Calculated properties

Crystal, Space group, Case, Functional, Theoretical surface bandgap Eg [eV]
(11-1) triclinic C20H12Cd3N14S6 surface, P-1, S termination above S and HS, r²SCAN+rVV10, 2.45
BaTe2O6, Cmcm, "(110) surface, ending in O (out of BaO) over Te, 2 O, Ba (out of BaO) and 2 O", r²SCAN, 2.52
(100) monoclinic SrRuO3 surface, P21/m, O termination above Sr, r²SCAN, 0.65
Ir2S3, Pbcn, "(001) surface, ending in half a plane of S over S and Ir", r²SCAN, 0.00
CaTi5O11, Pnma, "(100) surface, ending in 2 O over 2 Ti and 3 O", r²SCAN, 2.89
(100) triclinic C10H8CdClN3O2 surface, P-1, a half-occupied layer of H termination above H, r²SCAN+rVV10, 3.02
(001) monoclinic RbGaCr2O8 surface, C2/m, a half-occupied layer of Rb termination above O, r²SCAN, 2.51
CrP4, C2/c, "(13-1) surface, ending in P over 2 P", r²SCAN, 0.15